formula & functional & remark & result & measured \\
\hline
Si₀.₉₀₆₂₅Ge₀.₀₉₃₇₅/Si₀.₆₂₅Ge₀.₂₈₁₂₅Sn₀.₀₉₃₇₅ interface, strained to Si₀.₇₅Ge₀.₂₅ (001) & HSE06 + spin-orbit coupling & - & CBO (second layer − the first layer) 0.156 eV; VBO (first layer − the second layer) -0.430 eV; calculated Eg(first layer) 0.986 eV; calculated Eg(second layer) 0.712 eV & - \\
GaAs₀.₀₆₂₅Sb₀.₉₃₇₅/In₀.₂₅Al₀.₇₅As interface, strained to InP (001) & HSE06 + spin-orbit coupling & - & CBO (second layer − the first layer) -0.0750 eV; VBO (first layer − the second layer) 1.14 eV; calculated Eg(first layer) 0.688 eV; calculated Eg(second layer) 1.75 eV & - \\
β-Al₀.₂₅In₀.₂₅Ga₁.₅O₃/β-Al₁.₅In₀.₅O₃ interface, strained to β-Al₀.₅Ga₁.₅O₃ (−201) & a dielectric-dependent hybrid + spin-orbit coupling & - & CBO (second layer − the first layer) 0.852 eV; calculated Eg(first layer) 5.12 eV; calculated Eg(second layer) 6.10 eV & - \\
NaNb₀.₇₅Sb₀.₂₅O₃/BaTiO₃ interface, strained to SrTiO₃ (001) & a dielectric-dependent hybrid + spin-orbit coupling & this method failed a lab check: barrier for electrons & CBO (second layer − the first layer) 0.0758 eV & - \\
Sr0.5Pb0.5TiO3/CaSnO3 on SrTiO3(001) & a dielectric-dependent hybrid + spin-orbit coupling & this method failed a lab check: barrier for electrons & CBO (second layer − the first layer) 0.788 eV & - \\
Ge/CdS on In0.3125Ga0.6875As(110) & HSE06 + spin-orbit coupling & this method failed a lab check: barrier for electrons & CBO (second layer − the first layer) -0.0835 eV & the interface of Ge with CdS: conduction band offset 0 eV (in size, amorphous Ge on cleaved CdS, photoemission) \\
ZnSe₀.₂₅Te₀.₇₅/MgS interface, strained to Zn₀.₇₉Cd₀.₂₁Se (110) & HSE06 + spin-orbit coupling & - & CBO (second layer − the first layer) -0.0432 eV; VBO (first layer − the second layer) 2.54 eV; calculated Eg(first layer) 1.83 eV; calculated Eg(second layer) 4.33 eV & - \\
β-Al₀.₂₅Ga₁.₇₅O₃/β-Al₁.₅In₀.₅O₃ interface, strained to β-Al₀.₇₅Ga₁.₂₅O₃ (−201) & a dielectric-dependent hybrid + spin-orbit coupling & - & CBO (second layer − the first layer) 0.706 eV; calculated Eg(first layer) 5.42 eV; calculated Eg(second layer) 6.09 eV & - \\